First-principles data

GaRh4Sc2Ge (space group P4/mmm); r2SCAN; interband ε2 (3 eV): 15; interband ε2 (5 eV): 16
HfCuIn (space group P63mc); r2SCAN; interband ε2 (3 eV): 17; interband ε2 (5 eV): 13